First-principles data

r²SCAN gives NbB12 (space group #225) a magnetization M of 0.00 μB/atom.